Calculated properties

We ran r2SCAN on a Sn substitutional on Sb in rhombohedral FeO3Sb in R3c (site fraction 1/6) (remark: doubtful) and found that its net magnetic moment of the simulation cell (spin only) is 0.122 μ_B and its largest on-site spin moment is 3.930 μ_B.

When a neutral Co-on-Ti antisite in TiCoSb in R3m (under -2% of biaxial strain in the (111) plane (on the ordered crystal's own axes), 24-atom cell) is calculated with r2SCAN (remark: doubtful), the net magnetic moment of the simulation cell (spin only) is 5 μ_B.

We ran PW91 on an As substitutional on O (site 2 of 4) in monoclinic aluminum orthoniobate (site fraction 1/32) (remark: doubtful) and found that its net magnetic moment of the simulation cell (spin only) is 1 μ_B and its largest on-site spin moment is 0.578 μ_B.

We ran PBEsol on a neutral vacancy on the In sublattice in rhombohedral InO3Sc in R32 (40-atom supercell) and found that its net magnetic moment of the simulation cell (spin only) is 2.998 μ_B and its largest on-site spin moment is 0.401 μ_B.